According to r²SCAN + spin-orbit coupling, conduction electrons in ordered Ga0.875Al0.125As in F-43m has a max. power factor/τ (T = 300 K) of 7.1 ×10¹⁰ W/(m K² s), a max. power factor/τ (T = 600 K) of 24 ×10¹⁰ W/(m K² s) and a max. power factor/τ (T = 900 K) of 54 ×10¹⁰ W/(m K² s).